Computed values

Task: estimate the PBE result for tetragonal Hf2Ni2Sn (space group No. 127) (-0.5% strain applied along the [001] axis).
Answer: strain averaged over the two transverse directions 0.178 %

Task: estimate the LDA result for berlinite AlPO4 (space group No. 152).
Answer: computed lowest direct bandgap 5.492 eV

Q: What does r2SCAN give for Hf3VN4 (space group Pm-3m) (remark: doubtful)?
A: The V/N is 10.9 Å^3/atom.

Task: estimate the r2SCAN result for a nanosheet of MoSnS2Se2.
Answer: work function Φ 5.66 eV

Task: estimate the PBEsol result for MgPb2Se2Te (space group Imm2) (+1.5% biaxial strain in the (010) plane, other dimensions held).
Answer: average nearest-neighbor distance ⟨dNN⟩ 2.924 angstrom, shortest center-to-vertex distance in the Pb coordination polyhedron 2.997 angstrom and longest Pb–X distance (X = first-shell neighbor) 3.295 angstrom

Q: What does PBE+D3(BJ) give for orthorhombic TaIrS4 (space group No. 31) (+0.8% equibiaxial strain in (001))?
A: The unit cell dimension a is 3.489 angstrom, the lattice parameter b is 11.32 angstrom, the lattice constant c is 11.42 angstrom, the density ρ is 7.385 g/cc, the average nearest-neighbor distance ⟨dNN⟩ is 2.393 angstrom and the shortest center-to-vertex distance in the S coordination polyhedron is 2.343 angstrom.

Task: estimate the PBEsol result for HgBa2CdO4 (space group P4/mmm).
Answer: density ρ 6.612 g/cc, average nearest-neighbor distance ⟨dNN⟩ 2.235 angstrom, unit cell dimension a 4.239 angstrom, lattice constant c 9.108 angstrom and average distance from the Cd site to its 4 nearest neighbors 2.119 angstrom

Task: estimate the PBEsol result for orthorhombic Ba2CaTi3O9 (space group No. 38) (+0.75% equibiaxial strain in (001)).
Answer: conduction-band effective mass 0.80 m_e

Task: estimate the LDA result for orthorhombic Sr2SnPbO6 (space group No. 25).
Answer: formation energy from the elements -2.32 eV per atom

Q: What does PET-MAD-S 1.6 (machine-learned potential) give for Al2Cu (space group I4/mmm) (-1% uniaxial strain along [100])?
A: The energy relative to the unstrained structure is 0.561 meV/atom and the uniaxial stress (+ tensile, − compressive) is -1.305 GPa.

Q: What does BLYP give for rhombohedral Cs2HgS2O6 (space group No. 166) (remark: without LO-TO splitting)?
A: The highest phonon wavenumber at q = 0 (without LO–TO splitting) is 829 1/cm.

Task: estimate the PET-OMat-S (machine-learned potential) result for Al3InN4 (space group Cm) (-1.5% uniaxial strain along [010]).
Answer: V/N 11.8 Å^3/atom